DFT results

Formula  Space group  Functional  Result
C6F8  P21/c, no. 14  r²SCAN+D4  ρ_calc 2.15 g/cm^3; energy above the convex hull of competing phases 352 meV atom⁻¹
half-Heusler YPtSb  -  revTPSS  heat of formation -1.13 eV per atom
AgPtO2  P2/m, no. 10  DFT (r2SCAN)  ρ_calc 10.31 g/cm^3; energy above the convex hull of competing phases 42 meV atom⁻¹; E_coh 4.00 eV per atom
HfVW  Imma, no. 74  PBEsol+DMFT at 600 K with a fixed double counting, paramagnetic  DMFT gap in the paramagnetic phase 0.0 eV; m*/m_band (DMFT) 1.10; electronic specific heat coefficient γ per formula unit from dynamical mean-field theory 11.9 mJ/(mol K²); maximum instantaneous local moment along a single axis (DMFT) 1.86 μ_B; maximum persistent local magnetic moment along one axis in the paramagnetic state (DMFT) 0.30 μ_B
SrCo2F6  P-31m  r²SCAN+U  ρ_calc 4.11 g/cm^3; energy above the convex hull of competing phases 27 meV atom⁻¹
BaCoSi2  Cmcm  DFT (r2SCAN)  heat of formation -0.21 eV per atom
Hf3ZrC4  Pm-3m, no. 221  DFT (r2SCAN)  strain at ultimate tensile strength (UTS) 20 %; ideal strength in ⟨100⟩ tension 33.1 GPa
(112)-oriented Fe3Co4Al surface  P4/mmm, no. 123  DFT (r2SCAN)  surface formation energy 2.66 J/m2